Calculated properties

With r²SCAN, we obtain for Pb on the Mo site (Pb(Mo)) in TiMoAl6 (C2/m, #12) (1 in 6) a ΔE_sub of 4.82 eV.
With PET-OMAD-S (machine-learned potential), we obtain for I on the Se site (I(Se)) (next to 1 Mo and 2 W) in TaWMo2Se8 (Pmm2, #25) (1 in 16) (remark: doubtful: it includes the strain energy of another functional's geometry) a ΔE_sub of 1.25 eV.
Calculations on Sn on the Al site (Sn(Al)) in C11b Cr2Al (1 in 9) with LDA (remark: doubtful: it includes the strain energy of another functional's geometry) yield a ΔE_sub of 1.24 eV.
Calculations on Bi substituting for Te in a sheet of Hf3S5Te (1 in 4) with SevenNet-l3i5 (machine-learned potential) yield a ΔE_sub of 1.81 eV.
With MACE-MPA-0 (machine-learned potential), we obtain for vanadium on the Ti site (site 1 of 3) in Ti3HfCN3 (R3m, #160) (under +4.5% of biaxial strain in the (0001) plane, 1 in 12) a ΔE_sub of 1.59 eV.
Calculations on N on the S site (N(S)) (site 2 of 3) in SnSSe (P3m1, #156) (1 in 12) with PET-OMat-S+D3(BJ) (machine-learned potential) yield a ΔE_sub of 2.80 eV.
Calculations on In on the Si site (In(Si)) in NbSiAs (P4/nmm, #129) (1 in 8) with GGA-PBE yield a ΔE_sub of 2.06 eV.
With GGA-PBEsol, we obtain for Sb on the Sn site (Sb(Sn)) (site 8 of 10) in Sn5Ge (P1, #1) (1 in 20) (remark: doubtful) a ΔE_sub of 0.26 eV.
Calculations on Pb on the Al site (Pb(Al)) (site 2 of 3) in ordered Ga0.5Al1.5O3 (R3, #146) (1 in 12) with LDA (remark: doubtful: it includes the strain energy of another functional's geometry) yield a ΔE_sub of 8.77 eV.
Calculations on Al on the Re site (Al(Re)) in PbRe2O6 (R-3m, #166) (1 in 6) with MACE-MPA-0 (machine-learned potential) yield a ΔE_sub of -3.72 eV.
With r2SCAN+D3(BJ), we obtain for Ge on the As site (Ge(As)) (site 1 of 2) in In2Al2AsSb3 (Pm, #6) (1 in 4) a ΔE_sub of 1.35 eV.
Calculations on Ge substituting for Sb (next to 1 B) in In3B2AlSb6 (P2) (1 in 12) with r²SCAN yield a ΔE_sub of 0.42 eV.
With PBEsol+D3, we obtain for Hg substituting for In in In4Sb3As (P-43m) (1 in 16) (remark: doubtful: it includes the strain energy of another functional's geometry) a ΔE_sub of 0.74 eV.
With GGA-PBEsol, we obtain for Zn on the Al site (Zn(Al)) (site 3 of 5) in GaAl5As4Sb2 (P1, #1) (1 in 10) a ΔE_sub of 0.83 eV.
Calculations on In on the Al site (In(Al)) (next to 8 Al, 2 Ti and 2 W) in TiWAl6 (C2/m, #12) (1 in 18) with r²SCAN yield a ΔE_sub of 1.20 eV.
Calculations on Ge substituting for In (next to 2 As and 2 P) in In2Ga4PAs5 (Pm) (1 in 4) with GGA-PBEsol (remark: doubtful: it includes the strain energy of another functional's geometry) yield a ΔE_sub of 0.90 eV.